Calculated properties

| crystal | symmetry | case | functional | defect formation energy at mid-gap under the most favorable growth conditions [eV] | interstitial E_f at EF = Eg/2 (elemental chemical potential) [eV] |
|---|---|---|---|---|---|
| Mg3Te2Se | Cc | interstitial Ga | the study of a defect (r²SCAN+rVV10, against HSE06's band edges) | 1.53 | 1.53 |